Calculated properties

crystal & space group & system & method & remark & result \\
\hline
(CH$_3$)$_3$CNH$_2$* → CH$_3$C(CH$_2$)(CH$_3$)NH$_2$* + H* on Ru(0001) precovered with 4.9 C$_2$H$_5$/nm² & - & simulation cell of 1.02 nm² in the surface plane & optB88-vdW//rev-vdW-DF2 & the same calculation in rev-vdW-DF2 missed its lab check on clean surfaces' barriers; the layer has a lower arrangement that the search missed; the layer rearranges into a higher form than its reference, and a lower one may exist; the search may have missed a lower arrangement of the layer & energy of the transition state less that on the clean surface, both relative to the gas 0.91 eV \\
gaseous MoCl5(py) & - & name: pentachloro(pyridine)molybdenum & G0W0@ωB97X-D3(BJ)//ωB97X-D3(BJ) & not checked against measurements & binding energy of occupied level 19 (counted from the highest, with levels of like energy grouped) 14.3 eV; binding energy of occupied level 20 (counted from the highest, with levels of like energy grouped) 15.0 eV; binding energy of occupied level 21 (counted from the highest, with levels of like energy grouped) 15.6 eV; binding energy of occupied level 22 (counted from the highest, with levels of like energy grouped) 15.9 eV; binding energy of occupied level 23 (counted from the highest, with levels of like energy grouped) 17.1 eV; binding energy of occupied level 24 (counted from the highest, with levels of like energy grouped) 17.3 eV \\
the gas-phase ligand exchange Rh(CH2CHCH2)(CO)2 + SiCl(CH3)3 → RhCl(CO)2 + Si(CH2CHCH2)(CH3)3 & - & - & transition-state theory with Eckart tunneling on ωB97M-V//ωB97X-D3(BJ) & not checked against measurements & log10 of the rate constant in cm³ molecule⁻¹ s⁻¹ (100 °C, high-pressure limit) -32.5; log10 of the rate constant in cm³ molecule⁻¹ s⁻¹ (200 °C, high-pressure limit) -29.0; log10 of the rate constant in cm³ molecule⁻¹ s⁻¹ (300 °C, high-pressure limit) -26.8; log10 of the rate constant in cm³ molecule⁻¹ s⁻¹ (400 °C, high-pressure limit) -25.2 \\
α-aluminum(III) oxide & - & complex of hydrogen in an interstitial position and a gallium-for-aluminum substitution (H$_\text{i}$–Ga$_\text{Al}$), total magnetic moment 1 μB for q = -2 and 0 μB for q = -3, metastable configuration at q = -3 & HSE06 + one-dimensional multiphonon theory & the pair isn't bound at some charges; depends on where the coupling is taken; such values missed their lab check badly, and real capture can be far faster & direct multiphonon capture cross-section at 300 K (electron capture at charge -2) 1.7e-22 cm²; direct multiphonon capture cross-section at 450 K (electron capture at charge -2) 7.4e-21 cm²; direct multiphonon capture coefficient at 300 K (electron capture at charge -2) 3.3e-15 cm³/s; activation energy of the capture cross-section near 300 K (electron capture at charge -2) 0.25 eV \\
dissociation of adsorbed SiHOC(CH$_3$)(CHC(CH$_3$)(O)) into acac* and SiH* on Ir(100) & - & acac: acetylacetonate & r2SCAN+rVV10//rev-vdW-DF2 & the same calculation in rev-vdW-DF2 missed its lab check & activation barrier from the adsorbed reactant 0.30 eV \\
formation of [Sc(H$_3$SiO$_4$)$_2$(H$_2$O)$_4$]⁺ from [Sc(H$_3$SiO$_4$)(H$_2$O)$_5$]²⁺ and H$_3$SiO$_4$⁻ with release of H$_2$O in aqueous solution & - & ligand, in any protonation state: silicate & ωB97M-V/SMD//B3LYP-D4 with 12 explicit outer waters & this method missed its lab check; the method's mean absolute error on like measurements is 2.5 log units & log10 of the binding constant at 25 °C 7.7; standard Gibbs energy of reaction at 25 °C -43.7 kJ/mol \\
fourth transition state in the aqueous cleavage of the Si-Si bond of SiF3-SiH2PH2 (a cluster model of phosphorus-doped silicon) by HF2⁻ & - & 3 further explicit waters, etchant at 1 mol/L, associative path; at this point: 2 H transfers & B3LYP-D4/C-PCM & - & Si-Si distance (bond to the leaving group) 5.356 Å; magnitude of the imaginary frequency 652 cm-1 \\
α-cristobalite SiO$_2$(101) slab bearing 4.9 single silanols (≡Si-OH) per square nanometer of surface & - & band of the Hf-Cl stretch of Cl bonded to Hf (one mode per cell) at the reacting site after the step La-O-H* + HfCl4 → La-O-HfCl3* + HCl (earlier: LaCp3 binds at O-H and loses Cp as CpH, then H2O replaces the grafted group's Cp with OH, releasing CpH (twice)), lateral cell size 1.6 nm² & r2SCAN+rVV10 & not checked against measurements; the product may have lower forms; less sure, as it couples to atoms that were held & infrared intensity (per cell, field normal to the surface) 0.0 km/mol \\
a-GaZnO (Ga:Zn = 1:5) & - & O atom (bonded to 4 Zn; 3.47 Å from the defect) at interstitial H (charge -1; as H on metal; nearest metals Zn at 1.7 Å, Zn at 1.7 Å, Ga at 2.9 Å, Zn at 3.2 Å and Zn at 3.2 Å) & HSE06 on r2SCAN geometries & such values missed their lab check; a learned potential made the glass; usually not the lowest form at this charge & quadrupole coupling C_Q of ¹⁷O -1.83 MHz \\
hydrogen interstitial (H_i) in amorphous In-Si oxide with In:Si = 14:1 & - & E$_F$ − E$_{CBM}$ = 0, Δμ = 0 with respect to ½H$_2$ & DD-PBE0 & a learned potential made the glass; not checked against measurements; some of its traps are shallow in r2SCAN, and may ionise in a larger cell & standard deviation over sites of the formation energy (charge -1) 0.49 eV \\
initially clean Al(110) surface with Br at a coverage of 2.2 × 10¹⁴ cm⁻² & - & recoil ejection of AlBr from the surface, one run with AlBr recoiling as a unit at an initial 2.786 eV along the outward normal, bound to the surface by 7 Al–Al bonds, its Al starting 2.31 Å below the uppermost atom, 0.90 nm² supercell at 0 K & r2SCAN molecular dynamics & - & force pulling the AlBr back (at 23.44 fs) 1.15 eV/Å; force pulling the AlBr back (at 50.71 fs) 1.32 eV/Å; force pulling the AlBr back (at 81.88 fs) 1.07 eV/Å; force pulling the AlBr back (at 120.84 fs) 0.70 eV/Å; force pulling the AlBr back (at 167.59 fs) 0.52 eV/Å; force pulling the AlBr back (at 233.82 fs) 0.17 eV/Å \\
a-InZnO (In:Zn = 1:1) & - & In atom (with a share of the trapped electrons; neighbours O at 2.08, 2.11 and 2.28 Å; nearest metal In at 2.82 Å; 3.17 Å from the defect) at interstitial H (charge -1; as a hydroxyl; nearest metals In at 2.6 Å, In at 2.7 Å, In at 3.2 Å, In at 3.2 Å and In at 3.4 Å) & r²SCAN & not checked against measurements; a learned potential made the glass; it may ionize in a larger cell; metals trap two of the electrons, and in HSE06 such forms are almost never as stable as charge +1; without the cell's charged background, about 0.2 eV higher per unit of positive charge; with the core hole its sign may differ & initial-state In 1s binding-energy shift (relative to its element's mean in the defect-free film) 0.16 eV; initial-state In 1s binding-energy shift (relative to the same atom without the defect) 0.25 eV \\
titanium aluminum nitride (Ti$_2$AlN) & P6$_3$/mmc & scandium-for-aluminum substitution (ScAl) & RPBE on r2SCAN geometries & not checked against measurements & solution energy (against bulk Sc and bulk Al) 1.16 eV \\
bixbyite yttrium sesquioxide & - & vacant yttrium site (VY), Y sublattice position coordinated by 6 O atoms, mean separation 2.28 Å, total spin magnetization 1 μB (charge state 0), 0 μB (charge state -1) & HISS & one charge is never the lowest (negative U) & mass-weighted displacement ΔQ between the charge states (0/-1) 2.92 amu^½ Å; largest displacement of an atom between the charge states (0/-1) 0.14 Å \\
SiO$_2$ on Si$_{0.75}$Ge$_{0.25}$(110) strained to the silicon lattice & - & Si dangling bond (backed by three Si, a centre of the Pb family) near the interface, 0.7 Å into the Si0.75Ge0.25 from interface 2, total charge -1, reaction: Si-H + H in a bond of the channel → bare Si + H2 & r2SCAN + harmonic transition-state theory & one path at one site in one model; the bonds that change differ from those named; a lower spin state wasn't relaxed; only H's modes are counted; no tunnelling; the same calculation in HSE06 missed its lab check & kinetic isotope effect on the forward rate, hydrogen over deuterium (at 125 °C) 1.3; kinetic isotope effect on the forward rate, hydrogen over deuterium (at 400 °C) 1.2; kinetic isotope effect on the reverse rate, hydrogen over deuterium (at 125 °C) 1.7; kinetic isotope effect on the reverse rate, hydrogen over deuterium (at 400 °C) 1.6 \\
(10$\bar{1}$0)-oriented AlN functionalized with a single NH$_2$ at every surface Al site and a single H at every surface N site & - & reaction N-H* + N-Al(NH2)2* → (N)2Al(NH2)* + NH3 (condensation; following N-H* + AlMe3 → N-AlMe2* + CH4 and then N-AlMe2* + NH3 → N-AlMe(NH2)* + CH4 and then N-AlMe(NH2)* + NH3 → N-Al(NH2)2* + CH4; the grafted Al is bonded to one N and one NH2 of the surface), periodic cell with a 0.93 nm² cross section & r2SCAN+rVV10 & - & highest occupied level of the slab (before the step, relative to vacuum) -5.08 eV; lowest unoccupied level of the slab (before the step, relative to vacuum) -1.01 eV; change in the cell's outward dipole (at the transition state, from the surface before the step) 0.10 e Å \\
elementary step P(CH$_3$)$_2$* → PCH$_3$* + CH$_3$* over Al/Cu-terminated CuAl$_2$(101) (θ phase) & - & - & RPBE//rev-vdW-DF2 & not checked against measurements & reaction energy (each species adsorbed separately) 0.05 eV \\
non-crystalline InGaZnO$_4$ carrying 6.9 OH per nm² of surface & - & Si atom (in a molecule with no bond to the surface; bonded to 3 H and N) of intact adsorbed SiH3(NiPr2), at a coverage of 0.86/nm² & r2SCAN ΔSCF on r2SCAN+rVV10 geometries & its lab check passed, but had no case like this; one small patch, and a learned potential made the glass; the surface is metastable, as it has a lower form & core-level Si 2p3/2 binding energy (from the vacuum level of the adsorbate-free surface, calibrated to one measured line) 105.71 eV \\
ordered Ga$_{0.875}$Al$_{0.125}$As & F$\bar{4}$3m & rhodium-for-gallium substitution (RhGa), ordered compound, not a random alloy, Wyckoff site 4a, 4 × As at d$_{avg}$ = 2.46 Å & HSE06 & - & highest stable charge 1 e \\
ferroelectric lithium metaniobate & - & tin-for-niobium substitution (SnNb) & HSE06 & the carriers may be the host's own; a charge may not be stable; a further charge may be stable; not checked against measurements & highest stable charge 3 e \\
HF-induced splitting of SiH$_2$(GeH$_3$)-GeH$_3$ (SiGe model cluster) at its Si–Ge bond under aqueous conditions & - & no additional explicit H2O molecules, 1 mol/L etchant, direct route without an adduct & r2SCAN-D4/SMD//B3LYP-D4 & this method missed its lab check; ωB97M-V's barriers for Ge and SiGe are far above those from measured etch rates & Gibbs energy barrier at 25 °C (largest rise from the reactants or any minimum reached first) 174.1 kJ/mol; log10 of the Eyring rate per bond in s⁻¹ (25 °C, 1 mol/L of etchant) -17.7 \\
Si dangling bond with one Ge, one O and one Si neighbour near the interface of HfO$_2$/SiO$_2$ on (001)-oriented Si$_{0.5}$Ge$_{0.5}$ strained to Si & - & 0.7 Å into the Si0.5Ge0.5 from interface 1, the upper (001) face of Si0.5Ge0.5 against SiO2, total charge 0, reaction: Si• + HCl → Si-Cl + H & HISS & one path at one site in one model; the released atom ends up bonded, not free; not checked against measurements & energy of the initial state relative to the neutral dangling bond alone and HCl in the gas 0.73 eV \\
HfSiO4 & I41/amd & B on Si's site next to a vacancy of O, charge +2, spin 1/2, about Cs symmetry, nucleus: B with 3 O at 1.34 to 1.41 Å, part of the defect, 1.41 Å from the atom with the most spin & DD-PBE0 on HSE06 geometries & - & isotropic ¹¹B hyperfine coupling a -27.7 MHz; axial ¹¹B hyperfine coupling b (A∥ = a + 2b) 4.69 MHz; quadrupole coupling eQVzz/h of ¹¹B 3.19 MHz; net spin on the atom (in its Voronoi cell) -0.018 electrons \\
SnS-type monolayer of Ge$_2$STe (Ge and S above, Ge and Te below) & - & homogeneous ferroelectric switching, lattice constants fixed, s the path length over all atoms & r2SCAN+rVV10 & not checked against measurements & polar displacement of the metals along the armchair axis at s = 5.11 Å -0.53 Å \\
the reaction Al(acac)I2* → Al(acac)I* + I* on Al/Cu-terminated η2-CuAl(001) (axes b < c < a) & - & acac: acetylacetonate & harmonic transition-state theory on r2SCAN+rVV10//rev-vdW-DF2 & the same calculation in rev-vdW-DF2 missed its lab check on barriers & log10 of the forward rate constant in s⁻¹ (200 °C) 11.4; log10 of the forward rate constant in s⁻¹ (300 °C) 11.5; log10 of the forward rate constant in s⁻¹ (400 °C) 11.7; log10 of the backward rate constant in s⁻¹ (300 °C, per site at unit coverages) 6.3; log10 of the reaction probability per collision from the gas (300 °C) 0.0 \\
gaseous MnBr(CO)2 & - & name: bromodicarbonylmanganese & G0W0@ωB97X-D3(BJ)//ωB97X-D3(BJ) & not checked against measurements & binding energy of occupied level 13 (counted from the highest, with levels of like energy grouped) 15.8 eV; binding energy of occupied level 14 (counted from the highest, with levels of like energy grouped) 16.4 eV; binding energy of occupied level 15 (counted from the highest, with levels of like energy grouped) 16.6 eV; binding energy of occupied level 16 (counted from the highest, with levels of like energy grouped) 16.9 eV; binding energy of occupied level 17 (counted from the highest, with levels of like energy grouped) 19.9 eV; binding energy of occupied level 18 (counted from the highest, with levels of like energy grouped) 22.5 eV \\
amorphous In-Ga oxide (In:Ga = 1:5) & - & O atom (bonded to 1 In and 2 Ga; 3.52 Å from the defect) at an O vacancy holding one H (charge +1; as H on metal; the missing O was bonded to 1 In and 2 Ga; nearest metals Ga at 1.7 Å, In at 2.1 Å, Ga at 2.3 Å, Ga at 3.2 Å and Ga at 3.4 Å) & r²SCAN & not checked against measurements; a learned potential made the glass; without the cell's charged background, about 0.2 eV higher per unit of positive charge; with the core hole its sign may differ & initial-state O 1s binding-energy shift (relative to its element's mean in the defect-free film) 0.27 eV; initial-state O 1s binding-energy shift (relative to the same atom without the defect) 0.06 eV \\
the reactant complex of the gas-phase protolysis SiF(CH3)2(N(CH3)2) + HF → SiF2(CH3)(N(CH3)2) + CH4 & - & singlet & ωB97X-D3(BJ) & - & entropy at 298 K and 1 bar relative to the separated reactants -133.9 J/(mol K); N-H distance (additional bond between the two reactants) 1.63 Å; N-H Mayer bond order (additional bond between the two reactants) 0.15; total Hirshfeld charge on the first reactant's atoms 0.16 e \\
amorphous In-Ga-Zn oxide (In:Ga:Zn = 1:1:4) & - & Zn atom (neighbours O at 1.90 and 1.92 Å; H at 1.60 Å; nearest metal Zn at 2.98 Å; 1.6 Å from the defect) at an O vacancy with one H 3.0 Å away (charge -1; as H on metal; the missing O was bonded to 1 In and 2 Zn; the metals nearest to the vacant site are In at 1.5 Å, Zn at 1.7 Å, Zn at 2.6 Å, Ga at 3.1 Å and Zn at 3.1 Å) & r²SCAN & such values missed their lab check; a learned potential made the glass; metals trap two of the electrons, and in HSE06 such forms are almost never as stable as charge +1 & quadrupole coupling C_Q of ⁶⁷Zn 50.2 MHz; field-gradient asymmetry η 0.21 \\
MFM capacitor at V = 0 (film: Pca21 Hf$_{0.5}$Zr$_{0.5}$O$_2$ (001), both electrodes: NbN (111) with Nb termination) & - & 8 cation planes thick, ordered alloy, rock-salt NbN strained to fit the film, abrupt single-domain model, polarization counted from cubic fluorite, polarized from bottom to top, with one O moved from the film's outermost layer into the electrode at the top interface, one per 79 Å², neutral cell, planes counted from the interface that the polarization points away from & r2SCAN+rVV10 & not checked against measurements; an electrode reconstructed & defect-induced band shift relative to the Fermi level in cation plane 7 0.24 eV; defect-induced band shift relative to the Fermi level in cation plane 8 0.34 eV \\
a-GaZnO (Ga:Zn = 5:1) & - & O atom (bonded to 2 Ga and 1 Zn at 1.84 to 2.08 Å), pristine, quenched model 5 & r2SCAN with semicore states & such values missed their lab check; a learned potential made the glass & quadrupole coupling C_Q of ¹⁷O 5.54 MHz \\
iridium monosilicide & Pnma & I bound to the Ir vacancy & RPBE on rescaled r2SCAN geometries & not checked against measurements; the lowest interstitial has a host atom off its site, which may take a high barrier to reach; the small cell strains the interstitial, raising its energy & log10 of the vacancies per host atom needed to trap half of the I (100 °C) -29.1; log10 of the vacancies per host atom needed to trap half of the I (400 °C) -16.1; log10 of the vacancies per host atom needed to trap half of the I (800 °C) -10.0 \\